Simulation summary

Task: estimate the harmonic transition-state theory on rev-vdW-DF2 result for CH3CHCH* ⟶ CH3CCH* + H* at the Al-terminated (110) facet of γ-phase TiAl (remark: this method missed its lab check on barriers; the saddle is mainly another motion than the bond's breaking).
Answer: log10 k_f(200 °C) in s⁻¹ 7.9, log10 k_f(300 °C) in s⁻¹ 8.7, log10 k_f(400 °C) in s⁻¹ 9.4 and log10 of the reverse rate coefficient in s⁻¹ per surface site at 300 °C, for unit coverages of the reacting species 2.3

Q: What does harmonic transition-state theory on rev-vdW-DF2 give for the splitting of surface-bound Zn(C2H5) into one zinc adatom and adsorbed C2H5 on the (110) face of tungsten (remark: this method missed its lab check on barriers)?
A: The log10 k_f(200 °C) in s⁻¹ is 9.6, the log10 k_f(300 °C) in s⁻¹ is 10.0, the log10 k_f(400 °C) in s⁻¹ is 10.2 and the log10 of the reverse rate coefficient in s⁻¹ per surface site at 300 °C, for unit coverages of the reacting species is 4.9.

Task: estimate the harmonic transition-state theory on RPBE//rev-vdW-DF2 result for the loss of one O atom from adsorbed CH3CCHC(CH2)O to the Al/Co-terminated CoAl(110) surface, leaving CH3CCHCCH2* and O*.
Answer: log10 k_f(200 °C) in s⁻¹ 7.6, log10 k_f(300 °C) in s⁻¹ 8.6, log10 k_f(400 °C) in s⁻¹ 9.3 and log10 of the reverse rate coefficient in s⁻¹ per surface site at 300 °C, for unit coverages of the reacting species 1.7

Q: What does harmonic transition-state theory on r2SCAN+rVV10//rev-vdW-DF2 give for Ti(NH2)Br2(ad) → Ti(HBr)(NH)Br(ad) on TiN(100) (N/Ti-terminated) (remark: the same calculation in rev-vdW-DF2 missed its lab check on barriers; probably too high; only an estimate, as no saddle converged)?
A: The log10 k_f(200 °C) in s⁻¹ is -15.5, the log10 k_f(300 °C) in s⁻¹ is -10.2, the log10 k_f(400 °C) in s⁻¹ is -6.4 and the log10 of the reverse rate constant in s⁻¹ at 300 °C is 10.0.

Q: What does harmonic transition-state theory on rev-vdW-DF2 give for MoI2* + H* → MoI* + HI* on the Si-terminated (10-11) surface of hexagonal MoSi2 (remark: this method missed its lab check on barriers; the saddle is only one stage's, and another may be higher; DFT didn't follow the whole path)?
A: The log10(k_f/s⁻¹) at 200 °C, per site at unit coverages is -3.1, the log10(k_f/s⁻¹) at 300 °C, per site at unit coverages is -0.3, the log10(k_f/s⁻¹) at 400 °C, per site at unit coverages is 1.7 and the log10 of the reverse rate coefficient in s⁻¹ per surface site at 300 °C, for unit coverages of the reacting species is 11.3.

Task: estimate the harmonic transition-state theory on rev-vdW-DF2 result for the splitting of adsorbed C2 into 2 adsorbed carbon atoms on the (100) face of HfN terminated by hafnium and nitrogen (remark: this method missed its lab check on barriers; the program warned about an electronic state).
Answer: log10 k_f(200 °C) in s⁻¹ -18.2, log10 k_f(300 °C) in s⁻¹ -12.9, log10 k_f(400 °C) in s⁻¹ -9.1 and log10 of the reverse rate coefficient in s⁻¹ per surface site at 300 °C, for unit coverages of the reacting species -0.8

Task: estimate the harmonic transition-state theory on r2SCAN+rVV10//rev-vdW-DF2 result for the reaction CHCHC* → CHC* + CH* on Si-terminated PtSi(011) (axes b < a < c) (remark: the same calculation in rev-vdW-DF2 missed its lab check on barriers).
Answer: log10 k_f(200 °C) in s⁻¹ -6.2, log10 k_f(300 °C) in s⁻¹ -2.6 and log10 k_f(400 °C) in s⁻¹ 0.0

Task: estimate the harmonic transition-state theory on RPBE//rev-vdW-DF2 result for the reaction SiHOC(CH3)(CHC(CH3)(O))* → SiOC(CH3)(CHC(CH3)(O))* + H* on Ru(10-15) (remark: a bond is so stretched that an adsorbate may be little more than its pieces).
Answer: log10 k_f(200 °C) in s⁻¹ 10.3, log10 k_f(300 °C) in s⁻¹ 10.8 and log10 k_f(400 °C) in s⁻¹ 11.1

Task: estimate the harmonic transition-state theory on RPBE//rev-vdW-DF2 result for the dissociation of SiBr3* into SiBr2* and Br* on the Si-terminated TiSi(210) surface (lattice parameters b < c < a).
Answer: log10 k_f(200 °C) in s⁻¹ 11.8, log10 k_f(300 °C) in s⁻¹ 12.0, log10 k_f(400 °C) in s⁻¹ 12.1 and log10 of the reverse rate coefficient in s⁻¹ per surface site at 300 °C, for unit coverages of the reacting species 10.4

Q: What does harmonic transition-state theory on optB88-vdW//rev-vdW-DF2 give for Cu(acac)2* + H* → Cu(acac)* + Hacac* on Cu(111) (Hacac: acetylacetone (enol), acac: acetylacetonate) (remark: the same calculation in rev-vdW-DF2 missed its lab check on barriers; the saddle is only one stage's, and another may be higher; DFT didn't follow the whole path)?
A: The log10(k_f/s⁻¹) at 200 °C, per site at unit coverages is 5.5, the log10(k_f/s⁻¹) at 300 °C, per site at unit coverages is 6.7, the log10(k_f/s⁻¹) at 400 °C, per site at unit coverages is 7.6 and the log10 of the reverse rate coefficient in s⁻¹ per surface site at 300 °C, for unit coverages of the reacting species is 6.0.

Task: estimate the harmonic transition-state theory on RPBE//rev-vdW-DF2 result for the reaction Al(acac)(CH3)* → Al(acac)* + CH3* on Mo(110) (acac: acetylacetonate).
Answer: log10 k_f(200 °C) in s⁻¹ -1.6, log10 k_f(300 °C) in s⁻¹ 0.8, log10 k_f(400 °C) in s⁻¹ 2.5 and log10 of the reverse rate coefficient in s⁻¹ per surface site at 300 °C, for unit coverages of the reacting species 5.2

Task: estimate the harmonic transition-state theory on RPBE//rev-vdW-DF2 result for the reaction (Cp)* → CHCHCHCHCH* on Al/Rh-terminated RhAl(110).
Answer: log10 k_f(200 °C) in s⁻¹ -5.2, log10 k_f(300 °C) in s⁻¹ -2.1, log10 k_f(400 °C) in s⁻¹ 0.1 and log10 of the reverse rate constant in s⁻¹ at 300 °C 8.5

Q: What does harmonic transition-state theory on rev-vdW-DF2 give for surface decomposition of AlH3* to AlH2* + H* on the Al termination of Al3Ti(110) (remark: this method missed its lab check on barriers)?
A: The log10 k_f(200 °C) in s⁻¹ is 10.4, the log10 k_f(300 °C) in s⁻¹ is 10.9, the log10 k_f(400 °C) in s⁻¹ is 11.2, the log10 of the reverse rate coefficient in s⁻¹ per surface site at 300 °C, for unit coverages of the reacting species is 11.0 and the log₁₀ of the surface reaction probability per collision from the gas phase at 300 °C is 0.0.

Task: estimate the harmonic transition-state theory on r2SCAN+rVV10//rev-vdW-DF2 result for the reaction AlFI3* → AlFI2* + I* on Al/Ir-terminated IrAl(110) (remark: the same calculation in rev-vdW-DF2 missed its lab check on barriers; a bond is so stretched that an adsorbate may be little more than its pieces; the saddle has no imaginary mode on a rigid slab; the barrier may be too low, as DFT didn't follow the whole path).
Answer: log10 k_f(200 °C) in s⁻¹ 11.6, log10 k_f(300 °C) in s⁻¹ 11.7 and log10 k_f(400 °C) in s⁻¹ 11.8

Task: estimate the harmonic transition-state theory on RPBE//rev-vdW-DF2 result for *CH3NH2 → *CH3 + *NH2 on the Si-terminated (10-12) facet of NbSi2 (remark: the surface itself rearranges).
Answer: log10 k_f(200 °C) in s⁻¹ -0.7, log10 k_f(300 °C) in s⁻¹ 1.9 and log10 k_f(400 °C) in s⁻¹ 3.8

Q: What does harmonic transition-state theory on rev-vdW-DF2 give for the loss of one I atom from adsorbed SiICH2CHCH2 to the Ni/Si-terminated NiSi(111) surface, leaving SiCH2CHCH2* and I* (remark: this method missed its lab check on barriers; the surface itself rearranges; the saddle has no imaginary mode on a rigid slab)?
A: The log10 k_f(200 °C) in s⁻¹ is 12.1, the log10 k_f(300 °C) in s⁻¹ is 12.2 and the log10 k_f(400 °C) in s⁻¹ is 12.2.

Q: What does harmonic transition-state theory on r2SCAN+rVV10//rev-vdW-DF2 give for the elementary step *Zn(C2H5)2 + *IrF6 → *Zn(C2H5)2F + *IrF5 on the Ir(111) surface (remark: the same calculation in rev-vdW-DF2 missed its lab check on barriers; the path may rise further; only an estimate, as no saddle converged; a reactant or product has no intact minimum)?
A: The log10(k_f/s⁻¹) at 200 °C, per site at unit coverages is 7.9, the log10(k_f/s⁻¹) at 300 °C, per site at unit coverages is 8.7 and the log10(k_f/s⁻¹) at 400 °C, per site at unit coverages is 9.3.

Q: What does harmonic transition-state theory on RPBE//rev-vdW-DF2 give for CH2CO* → CH2C* + O* on Rh(211)?
A: The log10 k_f(200 °C) in s⁻¹ is 7.1, the log10 k_f(300 °C) in s⁻¹ is 8.1, the log10 k_f(400 °C) in s⁻¹ is 8.9, the log10 of the reverse rate coefficient in s⁻¹ per surface site at 300 °C, for unit coverages of the reacting species is 3.9 and the log₁₀ of the surface reaction probability per collision from the gas phase at 300 °C is -2.4.

Q: What does harmonic transition-state theory on optB88-vdW//rev-vdW-DF2 give for the dissociation of adsorbed COH into adsorbed OH and C on Si/Ti-terminated C54 TiSi2(131) (a < b < c setting) (remark: the same calculation in rev-vdW-DF2 missed its lab check on barriers; the surface itself rearranges)?
A: The log10 k_f(200 °C) in s⁻¹ is 11.2, the log10 k_f(300 °C) in s⁻¹ is 11.6, the log10 k_f(400 °C) in s⁻¹ is 11.9 and the log10 of the reverse rate coefficient in s⁻¹ per surface site at 300 °C, for unit coverages of the reacting species is -3.1.

Task: estimate the harmonic transition-state theory on r2SCAN+rVV10//rev-vdW-DF2 result for the reaction Mo(NH)I* → MoNI* + H* on Mo/N-terminated β-Mo2N(001) (remark: the same calculation in rev-vdW-DF2 missed its lab check on barriers; the program warned about an electronic state).
Answer: log10 k_f(200 °C) in s⁻¹ 2.7, log10 k_f(300 °C) in s⁻¹ 4.5, log10 k_f(400 °C) in s⁻¹ 5.8 and log10 of the reverse rate coefficient in s⁻¹ per surface site at 300 °C, for unit coverages of the reacting species 2.9

Task: estimate the harmonic transition-state theory on rev-vdW-DF2 result for the reaction CoCl* → Co* + Cl* on Co/Si-terminated CoSi(100) precovered with 15.4 Si per nm² (1.17 nm² cell) (remark: this method missed its lab check on clean surfaces' barriers; the surface itself rearranges; the layer rearranges into a higher form than its reference, and a lower one may exist).
Answer: log10 k_f(200 °C) in s⁻¹ 11.9, log10 k_f(300 °C) in s⁻¹ 12.0, log10 k_f(400 °C) in s⁻¹ 12.1 and log10 of the reverse rate coefficient in s⁻¹ per surface site at 300 °C, for unit coverages of the reacting species 1.2

Task: estimate the harmonic transition-state theory on rev-vdW-DF2 result for the reaction Ta(N(CH3)2)2(NH2)* → Ta(N(CH3)2)2* + NH2* on N-terminated ε-TaN(10-11) (remark: this method missed its lab check on barriers).
Answer: log10 k_f(200 °C) in s⁻¹ 5.4, log10 k_f(300 °C) in s⁻¹ 6.7, log10 k_f(400 °C) in s⁻¹ 7.7 and log10 of the reverse rate coefficient in s⁻¹ per surface site at 300 °C, for unit coverages of the reacting species 2.1

Q: What does harmonic transition-state theory on RPBE//rev-vdW-DF2 give for the surface reaction CHCHCHCHCCH_ads → CHCHCHCCH_ads + CH_ads at the Al-terminated (001) surface of θ-CuAl2 (remark: the surface itself rearranges)?
A: The log10 k_f(200 °C) in s⁻¹ is 1.4, the log10 k_f(300 °C) in s⁻¹ is 3.5, the log10 k_f(400 °C) in s⁻¹ is 5.0 and the log10 of the reverse rate coefficient in s⁻¹ per surface site at 300 °C, for unit coverages of the reacting species is 1.4.

Q: What does harmonic transition-state theory on r2SCAN+rVV10//rev-vdW-DF2 give for the surface reaction Si3H8_ads + F_ads → SiH3SiH2SiH2_ads + HF_ads on Si-terminated tetragonal WSi2(112) (remark: the same calculation in rev-vdW-DF2 missed its lab check on barriers)?
A: The log10(k_f/s⁻¹) at 200 °C, per site at unit coverages is -9.0, the log10(k_f/s⁻¹) at 300 °C, per site at unit coverages is -5.4, the log10(k_f/s⁻¹) at 400 °C, per site at unit coverages is -2.8 and the log10 of the reverse rate coefficient in s⁻¹ per surface site at 300 °C, for unit coverages of the reacting species is 2.0.

Q: What does harmonic transition-state theory on r2SCAN+rVV10//rev-vdW-DF2 give for the dissociation of adsorbed SiCl into adsorbed Cl and adsorbed Si on the Si-terminated CoSi2(111) surface (remark: the same calculation in rev-vdW-DF2 missed its lab check on barriers)?
A: The log10 k_f(200 °C) in s⁻¹ is 3.0, the log10 k_f(300 °C) in s⁻¹ is 4.7, the log10 k_f(400 °C) in s⁻¹ is 6.0 and the log10 of the reverse rate coefficient in s⁻¹ per surface site at 300 °C, for unit coverages of the reacting species is 7.7.

Q: What does harmonic transition-state theory on optB88-vdW//rev-vdW-DF2 give for Si2Cl6(ads) → 2 SiCl3(ads) on Mo3Si(110) with Si termination (remark: the same calculation in rev-vdW-DF2 missed its lab check on barriers; only an estimate, as no saddle converged)?
A: The log10 k_f(200 °C) in s⁻¹ is 10.9, the log10 k_f(300 °C) in s⁻¹ is 11.3, the log10 k_f(400 °C) in s⁻¹ is 11.6, the log10 of the reverse rate coefficient in s⁻¹ per surface site at 300 °C, for unit coverages of the reacting species is -6.2 and the log₁₀ of the surface reaction probability per collision from the gas phase at 300 °C is -0.2.

Q: What does harmonic transition-state theory on optB88-vdW//rev-vdW-DF2 give for the reaction Ru(Me-amd)2(CO)* → Ru(Me-amd)2* + CO* on Al-terminated RuAl(100) (Me-amd: N,N'-dimethylacetamidinate) (remark: the same calculation in rev-vdW-DF2 missed its lab check on barriers)?
A: The log10 k_f(200 °C) in s⁻¹ is -4.3, the log10 k_f(300 °C) in s⁻¹ is -1.1, the log10 k_f(400 °C) in s⁻¹ is 1.1 and the log10 of the reverse rate coefficient in s⁻¹ per surface site at 300 °C, for unit coverages of the reacting species is 11.4.

Task: estimate the harmonic transition-state theory on rev-vdW-DF2 result for the reaction TaCl5* + SiH3* → TaCl4* + SiH3Cl* on Si-terminated TaSi2(10-12) (remark: this method missed its lab check on barriers; the barrier may be far too high, as the path may not begin at the reactant's lowest pose; further bonds break past the saddle).
Answer: log10(k_f/s⁻¹) at 200 °C, per site at unit coverages 2.5, log10(k_f/s⁻¹) at 300 °C, per site at unit coverages 4.4, log10(k_f/s⁻¹) at 400 °C, per site at unit coverages 5.7 and log10 of the reverse rate coefficient in s⁻¹ per surface site at 300 °C, for unit coverages of the reacting species 4.3

Q: What does harmonic transition-state theory on RPBE//rev-vdW-DF2 give for the reaction Si2H6* + Cl* → SiH3SiH2* + HCl* on Ru/Si-terminated CsCl-type RuSi(110) (remark: an adsorbate has partly split)?
A: The log10(k_f/s⁻¹) at 200 °C, per site at unit coverages is 5.7, the log10(k_f/s⁻¹) at 300 °C, per site at unit coverages is 6.9 and the log10(k_f/s⁻¹) at 400 °C, per site at unit coverages is 7.8.

Q: What does harmonic transition-state theory on RPBE//rev-vdW-DF2 give for HCHO* → CH2* + O* on Ni(111)?
A: The log10 k_f(200 °C) in s⁻¹ is 3.6, the log10 k_f(300 °C) in s⁻¹ is 5.2, the log10 k_f(400 °C) in s⁻¹ is 6.4, the log10 of the reverse rate coefficient in s⁻¹ per surface site at 300 °C, for unit coverages of the reacting species is 1.1 and the log₁₀ of the surface reaction probability per collision from the gas phase at 300 °C is -10.4.

Q: What does harmonic transition-state theory on RPBE//rev-vdW-DF2 give for the reaction CH2CH* → CH2* + CH* on Si-terminated ZrSi2(021) (axes c < a < b)?
A: The log10 k_f(200 °C) in s⁻¹ is 2.4, the log10 k_f(300 °C) in s⁻¹ is 4.3, the log10 k_f(400 °C) in s⁻¹ is 5.6 and the log10 of the reverse rate coefficient in s⁻¹ per surface site at 300 °C, for unit coverages of the reacting species is 2.5.

Task: estimate the harmonic transition-state theory on RPBE//rev-vdW-DF2 result for the reaction C2H5* → C2H4* + H* on Al/Ni-terminated NiAl(110) precovered with 4.3 CN per nm² (0.94 nm² cell) (remark: the search may have missed a lower arrangement of the layer).
Answer: log10 k_f(200 °C) in s⁻¹ 4.8, log10 k_f(300 °C) in s⁻¹ 6.2, log10 k_f(400 °C) in s⁻¹ 7.1 and log10 of the reverse rate coefficient in s⁻¹ per surface site at 300 °C, for unit coverages of the reacting species 8.9